Calculated properties

crystal; space group; case; theory; remark; result
H2O* → OH* + H* on acac-precovered Rh(111) (1.9 acac/nm²); -; 1.57 nm² cell, acac: acetylacetonate; RPBE//rev-vdW-DF2; any barrier to entering the layer is left out; transition-state energy relative to the gas-phase reactant 0.90 eV
rearranged model of free-OH-bearing amorphous SiO2 with HCl adsorbed at an areal density of 4.1 nm⁻²; -; removal of one surface atom as SiCl4(g), surface unit cell of 1.45 nm²; r²SCAN+rVV10; "not checked against measurements; a rebuilt layer, which a real surface needn't reach; an upper bound; one patch of a glass that a learned potential made"; E_rem, lowest value among the sites found, any ligands sourced from the surface 1.38 eV
MoOCl4* → MoOCl3* + Cl* on Mo(110) precovered with 14.3 Al/nm²; -; 1.12 nm² surface supercell; RPBE//rev-vdW-DF2; the clean surface's value is doubtful; E_TS(covered) − E_TS(clean), both relative to the gas phase 1.60 eV
indium zinc oxide (amorphous, 5 In per 1 Zn); -; "Zn atom (neighbours O at 1.96, 1.96, 1.96 and 2.03 Å; nearest metal In at 3.07 Å; 2.4 Å from the defect) at interstitial H (charge +1; as a hydroxyl; nearest metals Zn at 2.4 Å, In at 2.6 Å, In at 2.7 Å, In at 2.8 Å and Zn at 2.8 Å)"; LAK on r²SCAN geometries; "such values missed their lab check; a learned potential made the glass"; "⁶⁷Zn quadrupolar coupling constant C_Q 17.5 MHz; EFG asymmetry parameter η 0.21"
Cd-doped γ-InSe (space group R3m), 3.12% Cd on the In sublattice, 5.3×10²⁰ cm⁻³; -; bulk van der Waals crystal, ordered neutral dopants on the site next to 3 Se and 1 In in the layer's lower half along z, lattice fixed at undoped-host r2SCAN+rVV10 values, 3m site, without spin-orbit coupling; TASK on r²SCAN+rVV10 geometries; "not checked against measurements; another form is close in energy, and other methods may prefer it"; "Fermi level penetration into the valence band (rigid bands of the pure host, same hole density) 0.325 eV; DOS(E_F) of the pristine host under equivalent rigid-band hole doping 2.8e+21 per eV per cm³"
non-crystalline GeO2; -; one He atom, at one cell's bottleneck, in a ring of 7 Ge and 7 O atoms, centred 2.27 Å from the nearest atom of the undisturbed glass, closest contact He to O 2.55 Å; PBE0-D3(BJ) on r²SCAN+rVV10 geometries; "not checked against measurements; a learned potential made the glass"; "activation energy for permeation, from the gas phase to the top of the easiest path through the glass 0.11 eV; bottleneck energy of the easiest diffusion path through the glass, relative to the most stable site 0.14 eV"
interstitial O near the interface of SiO2 on Si(111); -; 0.7 Å into the Si from interface 2, bonded to 2 Si at charge 0, bonded to 2 Si at charge -2; r2SCAN; "one site in one model; shallow levels aren't counted; the defect moves or rebonds away from this site"; thermodynamically stable charge state across the entire band gap of Si 0.00 e
the gas-phase ion-pair formation e⁻ + SnHEt3 → SnEt3⁺ + H⁻ + e⁻; -; -; CCSD(T)//ωB97X-D3(BJ); not checked against measurements; thermochemical threshold E_th(0 K) 8.67 eV
sapphire (Al2O3); -; Zn–Zr defect pair (Zn_Al–Zr_Al), charge +1, spin 1/2, about C1 symmetry, nucleus: Zr with 6 O at 1.96 to 2.19 Å, part of the defect, 4.28 Å from the atom with the most spin; DD-PBE0 on HSE06 geometries; -; "quadrupole interaction constant eQV_zz/h for zirconium-91 -32.9 MHz; ∫(ρ↑ − ρ↓) dV over the atom's Voronoi cell -0.001 electrons"
C; Fd-3m, no. 227; Au at a substitutional site, N↑ − N↓ equivalent to 1 μB at q = +2 and 2 μB at q = +1; HSE06; "the spin is unsure; such values missed their lab check"; "energy released on relaxing charge state +2 from the equilibrium geometry of charge state +1 to its own 0.20 eV; Huang–Rhys factor for lattice relaxation after the charge-state change +1 → +2, evaluated in charge state +2 6.9; effective vibrational quantum ħΩ at charge +2 along the generalized coordinate Q between charge states +2 and +1 29 meV; energy released on relaxing charge state +1 from the equilibrium geometry of charge state +2 to its own 0.18 eV; Huang–Rhys factor for lattice relaxation after the charge-state change +2 → +1, evaluated in charge state +1 6.3; effective vibrational quantum ħΩ at charge +1 along the generalized coordinate Q between charge states +2 and +1 29 meV"
second TS for breaking the Si-Si bond of Si(OH)3-SiF3 (model cluster for silicon) by water in water; -; "3 further explicit waters, in pure water, associative path; at this point: Si-Si breaks and H transfer"; B3LYP-D4/C-PCM; -; "Si–Si_LG distance (LG: leaving group) 3.120 Å; magnitude of the unstable-mode frequency 70 cm⁻¹"
4H-SiC; P63mc; P on Si's site next to vanadium (V, which isn't a vacancy) on Si's site, in its lowest form at each charge; r2SCAN; not checked against measurements; "relaxation volume (charge state +1, electron reservoir at the VBM) 1.3 Å³; relaxation volume for q = +1, E_F at the CBM 1.6 Å³; strain derivative of the defect formation energy, dE_f/dε, for biaxial tension in the (001) plane, q = +1, E_F at the VBM -101 meV/%; strain derivative of the defect formation energy for uniaxial stress along [100] (tensile strain positive), charge state +1, E_F at the VBM, minimum over defect orientations -63 meV/%; max. dE_f/dε over orientations (uniaxial stress ∥ [100], tensile ε > 0, q = +1, E_F = E_VBM) -26 meV/%"
Ni2Al3; P-3m1, no. 164; K-for-Al substitution, most favorable crystallographically distinct site; PBEsol on r²SCAN geometries; not checked against measurements; defect formation energy of dissolved K, chemical potentials fixed by bulk K and bulk Al 5.13 eV
breaking of the Si–N bond in the SiCN model compound Si(CH3)(NH2)2-NHSiH3 by HF combined with HCl under aqueous conditions; -; with 3 extra waters treated explicitly, 1 mol L⁻¹ preassembled etchant, via an associative path other than the lowest path identified; LC-ωPBE-D3(BJ)/SMD//B3LYP-D4; "this method missed its lab check; ωB97M-V's Si-N barriers are far below those from measured etch rates"; Gibbs free energy barrier at 25 °C (largest rise from the reactants or any preceding minimum) 40.9 kJ/mol
R3m-phase InGaZnO4 doped on the In site at Te/(Te + In) = 11.1 at.% (1.4×10²¹ Te atoms/cm³); -; ordered uncharged dopants of point symmetry m, crystal with separate gallium and zinc layers, r2SCAN-optimized lattice of the undoped material, spin-orbit effects ignored; HSE06 on r²SCAN geometries; "this method missed its lab check; another form is close in energy, and other methods may prefer it"; "electron optical mass parallel to c for the rigid-band host at equal carrier concentration 0.534 m₀; conductivity effective mass perpendicular to c (pristine host, rigid-band model, same electron density) 0.424 m₀"
gaseous Pt(CO)3(NMe3); -; name: tricarbonyl(trimethylamine)platinum; PBE0-D3(BJ)//ωB97X-D3(BJ); not checked against measurements; "vertical ionisation energy (VIE) 7.86 eV; adiabatic IE 7.28 eV; EA (adiabatic, anion made up of loosely associated fragments) 1.23 eV; anion vertical detachment energy (anion consists of loosely bound fragments) 1.61 eV"
tetragonal HfO2 (P42/nmc) in which lanthanum takes 6.25% of the metal sites by successively filling neighboring metal planes normal to the polar phase's c axis and is compensated by vacancies at 1.56% of the oxygen positions; -; supercell of Hf30La2O63, σ_ij = 0 for all components; HSE06; "the same calculation in r2SCAN+rVV10 missed its lab check; the tetragonal cell is distorted, and is tetragonal only on average; linear only in small fields"; "mean strain-clamped static permittivity, electronic plus ionic 30.6; minimum principal value of the static relative permittivity tensor at fixed strain 24.2; intermediate principal value of the clamped static dielectric tensor 29.2; largest principal static ε_r at constant strain 38.4"
atomic fluorine on Cu(100); -; 1.7 fluorine atoms per square nanometre, energetically most favourable site; rev-vdW-DF2; has an imaginary mode, so a lower structure may lie near; "maximum host-atom displacement 0.12 Å; E_strain(host) 0.07 eV"
reaction Ni(acac)2* → Ni(acac)* + acac* on Al/Ni-terminated NiAl(110) precovered with 1.2 acac per nm²; -; 1.64 nm² cell, acac: acetylacetonate; harmonic transition-state theory on rev-vdW-DF2; "this method missed its lab check on clean surfaces' barriers; the barrier may be far too high, as the path may not begin at the reactant's lowest pose; the path may rise further; only an estimate, as no saddle converged; may be too fast, as any rise to the separated fragments isn't counted"; "log10(k_f/s⁻¹) at 200 °C 4.6; log10(k_f/s⁻¹) at 300 °C 6.3; log10(k_f/s⁻¹) at 400 °C 7.5; base-10 logarithm of the reaction probability per incident gas molecule at 300 °C, if not blocked by the layer 0.0"
HF-dosed clean amorphous InGaZnO4, 3.4 HF/nm²; -; recoil ejection of F from the surface, fluorine at a depth of 0.90 Å from the slab's highest atom, attached through 1 F–In bond, recoiling perpendicularly outward, 0 K, 1.16 nm² cell; r²SCAN+rVV10 on r²SCAN geometries; "not checked against measurements; a learned potential made the glass"; unrelaxed removal energy of neutral F (all atoms fixed) 5.33 eV
Si(110) with one H on each top Si atom; -; etch step Cl(g) → Cl (on the site's own Si), with the surface's Si-Si parted (the first reaction of Cl• near the Si-Si chain bond of (*Si)(*SiH)2SiCl), surface unit cell of 1.25 nm²; HSE06-D3(BJ)//r²SCAN+rVV10 with a ωB97M-V cluster correction; "not checked against measurements; without the halogen atom's spin-orbit coupling"; product energy with respect to the separated reactants -1.67 eV
yttrium-doped wurtzite ZnO (4.17% of the cation sites) with 2.08% compensating cation vacancies; -; 0 GPa, one Zn45Y2O48 quasirandom supercell, spatially uniform +P to −P switching through P6_3/mmc; PBEsol; "the same calculation in r2SCAN+rVV10 missed its lab check; includes an atom's hop to another site; real films switch at far lower fields"; "E_c,int from the path's maximum slope, forward direction 19.8 MV/cm; backward intrinsic coercive field (maximum-slope estimate from the switching path) 19.4 MV/cm"
gas-phase dissociative electron attachment e⁻ + NbF4(NHtBu) → NbF4 + NHtBu⁻; -; -; ωB97M-V//ωB97X-D3(BJ); not checked against measurements; thermochemical threshold E_th(0 K) 2.53 eV
anatase TiO2; I41/amd; Mg on Ti's site next to Y on Ti's site, charge -1, atom: Y with 6 O at 2.12 to 2.27 Å, part of the defect; PBEsol ΔSCF on r²SCAN geometries; such values missed their lab check, which had only other elements; ΔE_B(Y 3d) relative to Y_Ti (q = -1) 0.71 eV